First-principles data

The reaction [C4H9S]* + MoO2(acac)2 → acac* + [C4H9S]MoO2(acac) (MoO2(acac)2 = bis(acetylacetonato)dioxomolybdenum) at a full inhibitor layer of butanethiol (bound by BuSH → C4H9S* + ½ H2; 5.6 per nm²) on bare TiN(100) (1.78 nm² cell, gas at 10 Pa) was studied in transition-state theory on optB88-vdW//r2SCAN+rVV10 (remark: not checked against measurements; from a constrained structure, not a true saddle; its electronic state is in doubt; the final products' energy is unknown; the reference layer relaxed to a lower form; with estimated vibrations), where its log10(r<sub>net</sub> / s⁻¹) per site at 150 °C, competing reactions neglected equals -76.5, its log10(r<sub>net</sub> / s⁻¹) per site at 250 °C, competing reactions neglected equals -63.0 and its log10(r<sub>net</sub> / s⁻¹) per site at 350 °C, competing reactions neglected equals -53.7.

The reaction HfCl4 → HfCl3* + Cl* at a full inhibitor layer of butanethiol (bound by BuSH → C4H9S* + ½ H2; 6.1 per nm²) on bare W(110) (1.48 nm² cell) was studied in r2SCAN+rVV10 (remark: not checked against measurements; the top may be a constrained point on the way into the layer), where its TS energy relative to separated reactants equals 3.41 eV and its ΔE<sub>TS</sub> = E<sub>TS</sub>(with inhibitor) − E<sub>TS</sub>(without inhibitor), best site on each surface equals 6.43 eV.

Tris(methylcyclopentadienyl)yttrium adsorbed on a full inhibitor layer of (dimethylamino)trimethylsilane (bound by SiMe3(NMe2) + H* → SiC3H9* + C2H7N; 2.8 per nm²) on amorphous SiO<sub>2</sub> with 4.1 OH per 100 Å² of surface (1.45 nm² cell) was studied in HSE06-D3(BJ)//r2SCAN+rVV10 (remark: not checked against measurements; one patch of a glass that a learned potential made; the slab has a lower form), where its molecular adsorption energy, E(surface + molecule) − E(surface) − E(molecule) equals -0.81 eV.

Within transition-state theory on HSE06-D3(BJ)//r2SCAN+rVV10, the reaction [C7H17NO2Si]H* + Hf(NMe2)4 → [C7H17NO2Si]Hf(NMe2)3* + HNMe2 (Hf(NMe2)4 = tetrakis(dimethylamido)hafnium) at a full inhibitor layer of (3-aminopropyl)triethoxysilane (bound by APTES + H* → SiC7H18NO2* + C2H6O; 1.7 per nm²) on amorphous HfO<sub>2</sub> with 6.7 OH per 100 Å² of surface (1.19 nm² cell, gas at 10 Pa) (remark: not checked against measurements; one patch of a glass that a learned potential made; with estimated vibrations) is found to have an Arrhenius parameter E<sub>a</sub> for the rate constant from the adsorbed state at 250 °C of 0.74 eV, a decadic logarithm of the rate coefficient in s⁻¹ for reaction out of the adsorbed state at 250 °C of 5.0 and a log10 of the reactive sticking coefficient at 250 °C of -6.6.

H2 adsorbed on a full inhibitor layer of butanoic acid (bound by nPrCOOH → C4H7O2* + ½ H2; 6.3 per nm²) on clean Ru(0001) surface (1.57 nm² cell) was studied in RPBE//r2SCAN+rVV10 (remark: r2SCAN+rVV10 missed its lab check on layers' densities and losses), where its molecular adsorption energy, E(surface + molecule) − E(surface) − E(molecule) equals 0.10 eV.

Within r2SCAN+rVV10, the reaction Ru(dmpd)* + H2 → RuH(dmpd)* + H* (with that H on an atom that held the fragment) on amorphous Si3N4 with 4.3 NH2 and 4.3 NH per nm², carrying the product of N-H* + Ru(dmpd)2 → N-Ru(dmpd)* + Hdmpd (1.16 nm² cell) (remark: not checked against measurements; its edge-sharing tetrahedra may be unusually reactive; one patch of a glass that a learned potential made; the precursor's own reaction is doubtful; the slab has a lower form) is found to have an activation barrier from the adsorbed state of 0.53 eV, a TS energy relative to separated reactants of 0.35 eV and a ΔE<sub>rxn</sub> (separated reactants → adsorbed products) of -0.34 eV.

Within HSE06-D3(BJ)//r2SCAN+rVV10, the reaction Cl* + MoOCl4 → MoOCl5* (bound by one of its O in the place of that Cl) on Si(100)-2×1:Cl, with a single Cl on every dimer atom (1.18 nm² cell) (remark: not checked against measurements) is found to have a ΔE<sub>rxn</sub> (separated reactants → adsorbed products) of 0.09 eV.

Within transition-state theory on r2SCAN+rVV10, the reaction C3H9OSi* + H2O → C3H10OSi + OH* at a full inhibitor layer of (dimethylamino)trimethylsilane (bound by SiMe3(NMe2) + H* → SiC3H9* + C2H7N; 2.8 per nm²) on native cobalt oxide, modelled as wurtzite CoO(0001) with 5.7 bridging OH/nm² (1.40 nm² cell, gas at 10 Pa) (remark: this method missed its lab check on layers' densities and losses; a higher saddle may lie on the way; includes a rearrangement of the surface; the saddle may be that of another motion; the top comes before the co-reactant splits) is found to have a log10(r<sub>net</sub> / s⁻¹) per site at 150 °C, competing reactions neglected of -3.2, a log10(r<sub>net</sub> / s⁻¹) per site at 250 °C, competing reactions neglected of -2.1, a log10(r<sub>net</sub> / s⁻¹) per site at 350 °C, competing reactions neglected of -1.7 and a log10(r<sub>net</sub> / s⁻¹) per site at 450 °C, competing reactions neglected of -1.4.

The reaction O-H* + WF6 → O-WF5* + HF at a full inhibitor layer of (dimethylamino)trimethylsilane (bound by SiMe3(NMe2) + H* → SiC3H9* + C2H7N; 2.7 per nm²) on amorphous Al2O3 with 7.2 OH per nm² (1.11 nm² cell, gas at 10 Pa) was studied in transition-state theory on optB88-vdW//r2SCAN+rVV10 (remark: not checked against measurements; one patch of a glass that a learned potential made; the slab has a lower form; with estimated vibrations), where its log10(r<sub>net</sub> / s⁻¹) per site at 250 °C, competing reactions neglected equals -11.1, its log10(r<sub>net</sub> / s⁻¹) per site at 400 °C, competing reactions neglected equals -8.8 and its log10(r<sub>net</sub> / s⁻¹) per site at 550 °C, competing reactions neglected equals -7.3.

Within transition-state theory on rev-vdW-DF2//r2SCAN+rVV10, the reaction [C6H6N]* + MoF6 → F* + [C6H6N]MoF5* at a full inhibitor layer of aniline (bound by aniline → C6H6N* + ½ H2; 2.6 per nm²) on clean Mo(110) surface (1.54 nm² cell, gas at 10 Pa) (remark: not checked against measurements; each molecule is taken to wait as the bound ion; the adsorbed precursor is ionized, so this holds only at about one per cell; the product can fall back, so it assumes a further step that takes 1 s; with estimated vibrations) is found to have a log10(r<sub>net</sub> / s⁻¹) per site at 250 °C, competing reactions neglected of -5.4, a log10(r<sub>net</sub> / s⁻¹) per site at 400 °C, competing reactions neglected of -4.5 and a log10(r<sub>net</sub> / s⁻¹) per site at 550 °C, competing reactions neglected of -5.4.

Bis(ethylcyclopentadienyl)ruthenium adsorbed on a full inhibitor layer of thiophene (bound by thiophene → C4H3S* + ½ H2; 4.7 per nm²) on clean Cu(111) surface (1.48 nm² cell) was studied in transition-state theory on rev-vdW-DF2//r2SCAN+rVV10 (remark: not checked against measurements; with estimated vibrations), where its Arrhenius activation energy of molecular desorption at 250 °C equals 0.55 eV, its log10 of the rate coefficient for molecular desorption in s⁻¹ at 150 °C equals 11.7 and its log10 of the rate coefficient for molecular desorption in s⁻¹ at 250 °C equals 13.0.

The reaction WF5* + H2 → WHF4* + HF on Cu<sub>2</sub>O(100) bearing 5.6 bridging OH per nm², as a model of copper's native oxide, with the product of WF<sub>6</sub> reacting at O-H* to give O-WF<sub>5</sub>* and HF (1.43 nm² cell) was studied in rev-vdW-DF2//r2SCAN+rVV10 (remark: not checked against measurements), where its overall energy change of reaction from isolated reactants to isolated products equals 1.63 eV.

Within transition-state theory on rev-vdW-DF2//r2SCAN+rVV10, the reaction Ge-H* + RuO4 → Ge-(RuO4·H)* on hydrogen-passivated Si<sub>0.5</sub>Ge<sub>0.5</sub>(100)-(2×1) surface with a single H on every dimer atom (1.22 nm² cell, gas at 10 Pa) (remark: this method missed its lab check on sticking probabilities; a lower, reacted state exists; one random arrangement of the alloy; with estimated vibrations) is found to have a log10(r<sub>net</sub> / s⁻¹) per site at 150 °C, competing reactions neglected of 4.2, a log10(r<sub>net</sub> / s⁻¹) per site at 250 °C, competing reactions neglected of 3.8, a log10(r<sub>net</sub> / s⁻¹) per site at 350 °C, competing reactions neglected of 3.4 and a log10(r<sub>net</sub> / s⁻¹) per site at 450 °C, competing reactions neglected of 2.0.

The reaction C6H9* + H2O → hexyne + OH* at a full inhibitor layer of 3-hexyne (bound by hexyne → C6H9* + ½ H2; 3.4 per nm²) on clean Co(0001) surface (1.47 nm² cell, gas at 10 Pa) was studied in transition-state theory on optB88-vdW//r2SCAN+rVV10 (remark: r2SCAN+rVV10 missed its lab check on layers' densities and losses), where its Arrhenius desorption energy E<sub>des</sub> of the gaseous product, T = 250 °C equals 1.23 eV and its log10 of the desorption rate constant of the gaseous product in s⁻¹ at 250 °C equals 8.8.

Within rev-vdW-DF2//r2SCAN+rVV10, the reaction Ru(dmbd)(CO)3 → C9H9O3Ru* + H* (by C-H scission; Ru(dmbd)(CO)3 = tricarbonyl(2,3-dimethylbutadiene)ruthenium) on bare NiAl(110) surface (0.92 nm² cell) (remark: r2SCAN+rVV10 missed its lab check on barriers; other bonds change too) is found to have a TS energy relative to separated reactants of -0.18 eV.

Within transition-state theory on r2SCAN+rVV10, the reaction Ru(dmbd)(CO)3 → Ru(dmbd)(CO)2* + CO (Ru(dmbd)(CO)3 = tricarbonyl(2,3-dimethylbutadiene)ruthenium) on 4H-SiC(0001) surface with each outermost Si atom capped by a single H (0.98 nm² cell, gas at 10 Pa) (remark: this method missed its lab check on sticking probabilities; on the hexagonally stacked one of this polytype's two terraces) is found to have a log10(r<sub>net</sub> / s⁻¹) per site at 150 °C, competing reactions neglected of -16.5, a log10(r<sub>net</sub> / s⁻¹) per site at 250 °C, competing reactions neglected of -13.3, a log10(r<sub>net</sub> / s⁻¹) per site at 350 °C, competing reactions neglected of -11.2 and a log10(r<sub>net</sub> / s⁻¹) per site at 450 °C, competing reactions neglected of -9.6.